mBEEF predicts that a neutral Si vacancy defect (next to 1 Ge and 3 Sn) in ordered Sn$_{0.2}$Ge$_{0.2}$Si$_{0.6}$ (space group C2/m, No. 12) (supercell of 30 atoms) has an average DOS within approximately ±0.4 eV of the Fermi level of 0.186 states/eV per atom.